DFT results

DFT (r2SCAN) predicts that Nb2V3Ga [R-3m] has an average volume per atom of 15.0 Å3/atom.
r2SCAN with spin-orbit coupling gives InTaSe2 [P-6m2] an electronic band gap (r2SCAN meta-GGA, SOC included) of 0.00 eV and a topological bandgap E_g from r2SCAN of 0.00 eV.
Boltzmann equation in r2SCAN predicts that FrB3O5 [P212121] (temperature: 300) has an orientationally averaged κ_lat at 300 K from r2SCAN of 1.2 W/(m K), a lattice thermal conductivity along the least conductive direction at 300 K (BTE, r2SCAN) of 0.85 W/(m K), a max/min LTC anisotropy at 300 K (DFT-r2SCAN + BTE) of 2.07, a mean ratio of phonon line width to phonon frequency at 300 K (DFT-BTE, r2SCAN) of 4.4 % and a fractional contribution of intermode tunnelling to κ_ph at T = 300 K from the phonon Boltzmann equation in r2SCAN of 30 %.
DFT (r2SCAN) predicts that CaBePH [P3m1] (temperature: 300, carriers: holes, doping: 19) has a deformation potential E_def of the valence band of 1.4 eV, a high-frequency dielectric constant used as input to AMSET of 7.8, a low-frequency dielectric constant used as input to AMSET of 13.9, an effective polar phonon energy of 46 meV and a longitudinal modulus used as AMSET input of 157 GPa.
DFT (r2SCAN) predicts that CsLi2P [Pmmn] has a density ρ of 2.93 g/cm3, a formation energy ΔE_cp relative to the most competing phases of -13 meV atom⁻¹ and a cohesive energy E_c of 2.46 eV per atom.
DFT (r2SCAN) predicts that SrPdIn [Pnma] has a flat-surface absorptance averaged over the solar spectrum of 40 %, a plasmonic quality factor −ε_1/ε_2 at 633 nm of 0.27, an optical reflectivity at a wavelength of 633 nm of 52 % and a luminous transmittance in daylight (10 nm film) of 32 %.
DFT (r2SCAN) predicts that Li7In [Fm-3m] has a r2SCAN superconducting gap anisotropy on the Fermi surface of 40 %, a ξ_0 (clean limit, r2SCAN) of 416 nm, a λ_L (clean limit, r2SCAN) of 52 nm, a r2SCAN-calculated λ × mean-squared phonon energy of 263 meV², a logarithmic average phonon frequency ω_log in r2SCAN of 13.3 meV and a B_c(0 K) of 12 mT.
a calculation of effective masses (r2SCAN on HSE06's structure, without spin-orbit coupling) gives K2Cd2O3 [P21/c] a hole effective mass in the lightest direction of 1.21 mₑ, an effective hole mass m_h* along the direction of largest mass of 3.64 mₑ, a splitting between the top two valence bands at the VBM of 0.03 eV, a smallest vertical gap to the next band up among states near the conduction band edge of 3.67 eV, a minimum splitting between the top two valence bands near the VBM of 0.00 eV and an energy of the lowest opposite-spin conduction state above the conduction band minimum of 0.00 eV.
hybrid DFT (HSE06) predicts that BeInGaF4 [Pnma] has a calculated band gap E_g of 2.75 eV.
r2SCAN+rVV10 predicts that YBrF2 [R-3m] has a calculated band gap E_g of 5.43 eV.
r2SCAN+rVV10 gives BaSrO2 [R-3m] a formation energy per atom of -2.91 eV per atom.
an optimally tuned hybrid (PBE-based, with a spin-orbit correction) predicts that LiAsTe2 [R-3m] has a min. direct gap minus E_g (optimally tuned hybrid DFT) of 0.33 eV.